Within ωB97M-V//ωB97X-D3(BJ), gaseous ZrS (name: zirconium monosulfide) is found to have a Zr 5s share of the extra electron's orbital in the relaxed anion of 79 %, a Zr 4d share of the extra electron's orbital in the relaxed anion of 6 %, a share of the extra electron's orbital in the relaxed anion that lies outside the free atoms' occupied shells of 12 % and a root-mean-square radius of the extra electron's orbital in the relaxed anion of 2.5 Å.

N_O in amorphous In-Ga-Zn-O (In:Ga:Zn = 2:1:1) (O site, first shell in the undefected cell: 2 Zn at 1.99, 2.02 Å + 2 In at 2.15, 2.17 Å) was studied in HSE06 (remark: a learned potential made the glass; not checked against measurements, and a related check on crystals missed; a single hole may be bound too weakly; one site in one model), where its transition level below conduction band (+1/0) equals 1.45 eV, its transition level below conduction band (0/-1) equals 0.97 eV, its transition level above valence band (+1/0) equals 0.89 eV and its transition level above valence band (0/-1) equals 1.38 eV.

C54 titanium disilicide (cell axes in order of increasing length a, b, c) was studied in PBEsol + Boltzmann transport (remark: the same calculation in r2SCAN missed its lab check), where its phonon-limited resistivity at 295 K (along a) equals 9.80 μΩ cm, its phonon-limited resistivity at 295 K (along b) equals 11.0 μΩ cm, its phonon-limited resistivity at 295 K (along c) equals 11.2 μΩ cm and its phonon-limited resistivity at 295 K (averaged over directions) equals 10.6 μΩ cm.

Within HSE06 on r2SCAN geometries, a Ga atom (with a share of the trapped electrons; neighbours O at 1.88, 1.91 and 2.15 Å; nearest metal Zn at 2.43 Å; 2.56 Å from the defect) at interstitial H (charge -1; as a hydroxyl; nearest metals In at 2.5 Å, Ga at 2.6 Å, Ga at 2.7 Å, In at 2.8 Å and Ga at 2.9 Å) in amorphous InGaZnO4 (remark: such values missed their lab check; a learned potential made the glass; metals trap two of the electrons, and in HSE06 such forms are almost never as stable as charge +1; the sign means little, as η is near 1) is found to have a quadrupole coupling C_Q of ⁷¹Ga of -36.6 MHz and a field-gradient asymmetry η of 0.99.

Within r2SCAN+rVV10//rev-vdW-DF2, the reaction CCCH(O)O* → CCCHO* + O* on Mo(321) (remark: not checked against measurements) is found to have a reaction energy (each species adsorbed separately) of -1.49 eV.

Within PBE0-D3(BJ)/SMD//B3LYP-D4 with 12 explicit outer waters, the ligand exchange [Ti(OH)4(H2O)2] + C4H6O5 → [Ti(C4H3O5)(OH)(H2O)2] + 3 H2O in water (ligand, in any protonation state: L-malate) (remark: not checked against measurements, and ωB97M-V/SMD's mean absolute error on binding constants is 1.8 log units) is found to have a log10 of the equilibrium constant at 25 °C of 12.0.

a substitutional fluorine impurity (F_O) in an amorphous oxide of In and Ga in the atomic ratio 1:2 (charge -1, as a fluoride ion, with two electrons trapped near it, with F bonded to Ga at 2.02 Å, In at 2.19 Å, In at 2.35 Å) was studied in r²SCAN (remark: a learned potential made the glass; the ion has left its site, so it's more like an interstitial near a neutral vacancy), where its highest harmonic wavenumber of the defect's atoms, with the host held equals 431 cm-1 and its Bader charge of that F equals -0.80 e.

an isolated Zr⁰–Ru⁰ atom pair (b = 0 trajectory on the lowest electronic state found, as a function of relative translational energy) was studied in scalar-relativistic r2SCAN (remark: not checked against measurements; r2SCAN's free Zr atom has a configuration that isn't the lowest in CCSD(T)), where its distance of closest approach (at 1 eV) equals 1.590 Å, its distance of closest approach (at 3 eV) equals 1.552 Å, its distance of closest approach (at 10 eV) equals 1.460 Å, its distance of closest approach (at 30 eV) equals 1.317 Å, its distance of closest approach (at 100 eV) equals 1.108 Å and its distance of closest approach (at 300 eV) equals 0.902 Å.